First-principles data

Al2CoIr (space group P4/mmm)
functional: DFT (r2SCAN)
net magnetic moment μ: 0.10 μ_B/atom

CaBa2S3(1 0 0) (space group Immm), 8.6 Å film
functional: sX-LDA
calculated direct gap Eg,dir: 2.638 eV